Computed values

Q: What does DFT-r2SCAN give for Si at the hcp Ru Σ13 (31-40)[0001] symmetric tilt boundary (substituting for Ru 0.6 Å from the boundary plane, one solute atom per 0.83 nm²) (remark: this method missed its lab check)?
A: The dopant or impurity segregation energy, bulk Ru substitutional site as zero (negative if trapped) is -1.45 eV.